Simulation summary

compound; symmetry; method; calculated bandgap energy [eV]
La-Y-Al compound LaYAl2; P4/mmm; HSE06; 0.00
Cu2HgPbS3Se; Cc; HSE06; 0.00